Simulation summary

Tl3O3F in Pm by r2SCAN+rVV10 -> density 8.74 g/cm³, energy above competing phases 130 meV/atom, cohesive energy 3.37 eV/atom
Sc$_{4}$SnS$_{3}$ (scandium tin sulfide) in P-6m2 by PBE -> bulk modulus 89 GPa